Simulation summary

crystal	symmetry	case	functional	remark	result
elpasolite cesium sodium yttrium fluoride	-	-	r²SCAN	-	total magnetic moment per atom 0.0 μB per atom
Sr2GaGeP	P21/m	-	HSE06	-	calculated Eg^dir 0.93 eV; calculated energy gap including spin-orbit interaction 0.44 eV; crystal density 4.04 g/cm^3; energy relative to competing phases 35 meV atom⁻¹
rhombohedral I2 La2 Te1	#166	orbitals: I La Te	r2SCAN+D4	-	I-s character of the states at the Fermi energy in an isolated layer 0.00 %; I p contribution to the monolayer DOS at the Fermi level 3 %; La-s character of the states at the Fermi energy in an isolated layer 0.00 %; proportion of lanthanum d states in the Fermi-level density of states of the isolated monolayer 72 %; relative La f contribution to the DOS at the Fermi level of the freestanding monolayer 18 %; Te-s character of the states at the Fermi energy in an isolated layer 0.00 %
rhombohedral zinc cyanamide (ZnCN2)	#166	-	the study of doping limits (r2SCAN+rVV10, against HSE06's band edges)	-	p-type dopability limit above the valence band edge 0.81 eV; n-type Fermi-level pinning position below the conduction band edge 0.74 eV
monoclinic Ru3 Si2 W1	#11	-	r²SCAN	-	shear modulus 104 GPa; Young's modulus E 276 GPa
cubic Cu1 Pt7	#225	Va_{Pt}^{0} defect	r2SCAN with the RPA's correction	-	formation energy of a neutral Pt vacancy including the random phase approximation correction 1.30 eV
orthorhombic Li5 N4 Re1	#59	-	r2SCAN+rVV10	-	total magnetic moment per atom 0.0 μB per atom
tetragonal Ge2 La1 Ni1 Ru1	#129	-	r²SCAN	-	total magnetic moment per atom 0.0 μB per atom
ScZr2Bi	Cmcm	-	r2SCAN+rVV10	-	formation energy per atom -0.5 eV per atom
inverse spinel magnesium orthotitanate	#74	-	r²SCAN	-	elongation of the Wulff shape 1.05; flatness of the crystal's equilibrium form 1.011; Wulff area fraction of the main facet family 39 %; weighted surface energy of the Wulff shape 1.21 J m⁻²; energy of formation for a particle 5 nanometres in size -3.028 eV per atom; equilibrium morphology sphericity 0.88
monoclinic K1 S1 Tl1	#11	-	r2SCAN+rVV10	-	E_form of the lowest-energy stoichiometric antisite pair 0.47 eV
tetragonal Co4 Fe1	#87	Va_{Co}^{0} defect, Co-rich limit	r²SCAN	-	energy of formation 1.8 eV
Ba2GaSnN	P21/m	-	r²SCAN	-	calculated Eg 0.0 eV
UAu2	P6/mmm	-	r²SCAN	-	E_form of the lowest-energy stoichiometric antisite pair 3.11 eV
monoclinic O1 Sb31 Si16 Zn16(11-1)	#5	-	r²SCAN	-	surface energy σ 0.5 J m⁻²
niobium iron antimonide half-Heusler	-	-	r²SCAN	-	K0 179 GPa
orthorhombic Hg3 Rb2 Se4	#72	-	HSE06	-	calculated Eg^dir 2.20 eV
kesterite CZTSe(101)	-	-	r2SCAN+rVV10	-	surface energy σ 0.6 J m⁻²
cubic Mo7 Sb1 W24	#225	-	r²SCAN	-	total magnetic moment per atom 0.0 μB per atom
orthorhombic Ni1 Sc1 Zr2	#63	-	r²SCAN	-	calculated Eg 0.0 eV
stannite silver zinc tin sulfide	-	-	the study of doping limits (r2SCAN, against HSE06's band edges)	-	n-type Fermi-level pinning position below the conduction band edge 0.217 eV; p-type dopability limit above the valence band edge 0.07 eV
orthorhombic nickel selenate (NiSeO4)	#63	-	r2SCAN+U	-	elongation of the Wulff shape 1.05; flatness of the crystal's equilibrium form 1.353; Wulff area fraction of the main facet family 42 %; weighted surface energy of the Wulff shape 0.65 J m⁻²; energy of formation for a particle 5 nanometres in size -0.923 eV per atom; equilibrium morphology sphericity 0.91
orthorhombic dicyanogen (C2N2)	#61	(001) face, against: Si	band alignment in DD-RSH-CAM (as a correction to r2SCAN+rVV10)	about 0.5 eV less on a face of like energy	barrier for electrons from silicon by DD-RSH-CAM 1.84 eV; limiting barrier from silicon by DD-RSH-CAM 1.84 eV
Fe2Ni5Ga	P4/mmm	(112) surface	r²SCAN	on (112), next to Fe and Ni	E_ads(dissociated H2O, adjacent fragments, r2SCAN) -1.29 eV
hexagonal C4 Ga3 Zr2	#194	-	r²SCAN	-	average volume per atom 12 Å^3/atom
Sr2As	I4/mmm	-	r²SCAN	-	total magnetic moment per atom 0.0 μB per atom
orthorhombic Ba1 O7 P2 Pd1	#62	-	r²SCAN	-	formation energy per atom -2.4 eV per atom
orthorhombic Mg1 O5 Pb2	#63	-	r²SCAN	-	shear modulus 44 GPa; Young's modulus E 118 GPa
orthorhombic Ag6 Dy3 Sn5	#71	-	r2SCAN+rVV10	-	crystal density 9.36 g/cm^3; energy relative to competing phases 38 meV atom⁻¹; DOS(EF) 0.24 per eV per atom
orthorhombic N4 Y3 Zr1(201)	#65	-	r²SCAN	-	surface energy σ 1.2 J m⁻²
cubic Mg1 Pt2 Ti1(110)	#225	-	r²SCAN	-	surface energy σ 1.3 J m⁻²
tetragonal O9 Sr2 V5(201)	#123	-	r²SCAN	-	surface energy σ 1.7 J m⁻²